DFT results

## YFeF₆ (R3̄)
r²SCAN+U results
total magnetic moment per atom: 0.0 μB/atom

## SrTe2F11 (Ibam)
DFT-r2SCAN results
valence-band separation Ev1 − Ev2 within the VBM spin channel: 0.02 eV

## Cs₄HClF₂ (P2/m)
r²SCAN+rVV10 results
magnitude of the Cl quadrupole coupling constant: 0.861 MHz
highest NQR transition frequency for Cl: 0.434 MHz

## KTlVCl₄ (I4mm)
r²SCAN+U+rVV10 results
electron effective mass m*: 1.40 m0